Simulation summary

Crystal  System  Functional  Remark  Result
Σ3 (112)[11̄0] symmetric tilt CSL boundary in CsCl-type RhAl with Al substituted by P  most stable solute configuration, Γ = 1/0.87 atoms/nm²  r²SCAN  -  shortest P-Rh distance from the solute 2.40 Å; shortest P-Al distance from the solute 2.67 Å; Bader charge of the P solute -0.31 e; Voronoi volume of the P solute 12.9 Å³
P solute at the Σ3 (112)[11̄0] STGB in fcc Rh  most stable solute configuration, Γ = 1/0.71 atoms/nm²  r²SCAN  -  shortest P-Rh distance from the solute 2.19 Å; Bader charge of the P solute 0.26 e; Voronoi volume of the P solute 10.5 Å³
P segregant at the Ta-terminated Rh(111)/WC-type TaN(0001) coincidence interface  preferred site, area per solute 1.00 nm², surface cell ratio 16:13, relative rotation 13.9°, residual TaN strain 1.5% / 1.5%  r²SCAN  an idealized interface, with no sites tried inside the TaN  shortest P-Rh distance from the solute 2.35 Å; shortest P-Ta distance from the solute 2.61 Å; Bader charge of the P solute -0.23 e; Voronoi volume of the P solute 12.7 Å³